At the revPBE level, CsCl-type PdAl (+1.6% uniaxial strain along [110]) shows a volume of 14.9 Å³/atom.

According to GGA-PBE, Ca3AsSb in Pmm2 has a lattice constant a of 4.793 Å, a lattice constant b of 5.288 Å, a lattice constant c of 7.237 Å, a density of 2.869 g/cm³, a mean distance to the nearest neighbour of 3.005 Å and a shortest distance from As to its first shell of neighbours of 2.947 Å.

At the PW91 level, Ni5Ti3 in Im-3m shows a density of states within about 0.2 eV of the Fermi level of 1.163 states/eV per atom.

At the MACE-MPA-0 (machine-learned potential) level, Cu2InGaSe4 in Aem2 shows an energy relative to the I-4 order of 31.65 meV/atom.

At the PBE+D4 level, CdZn7Te8 in R3m (+2% biaxial strain in the (0001) plane) shows a computed smallest direct gap of 0.850 eV.

According to GGA-PBE, V2CN in P4/mmm has a lattice constant a of 2.925 Å, a lattice constant c of 4.140 Å, a density of 5.996 g/cm³, a mean distance to the nearest neighbour of 2.068 Å, a shortest distance from N to its first shell of neighbours of 2.068 Å and a longest distance from N to its first shell of neighbours of 2.070 Å.

According to GLLB-SC, K2CaC2O6 in R-3m (+4.5% uniaxial strain along [1-100]) has an electron effective mass of 1.60 m_e.

According to SevenNet-l3i5 (machine-learned potential), Fe2CuSr3O6 in P4/mmm has a volume of 14.0 Å³/atom.

At the PW91 level, Heusler Co2FeGe in Fm-3m shows a computed band gap of 0.00 eV.

According to GGA-PBEsol, Ge2Sn2S3Se in Pm has a density of 5.253 g/cm³, a mean distance to the nearest neighbour of 2.660 Å, a lattice constant a of 6.876 Å, a lattice constant b of 3.934 Å, a lattice constant c of 6.891 Å and a β of the conventional cell of 108.9 °.

At the GGA-PBEsol level, SnPbSSe in P2_1/m shows a volume of 25.9 Å³/atom.

At the WC level, ordered Si0.5Sn0.5 in F-43m shows an elastic constant C44 of 47.79 GPa, a Poisson's ratio (Hill average) of 0.244, a Vickers hardness (empirical estimate) of 5.777 GPa, a longitudinal speed of sound in a polycrystal of 4.998 km/s, a transverse speed of sound in a polycrystal of 2.907 km/s and an elastic Debye temperature of 320.4 K.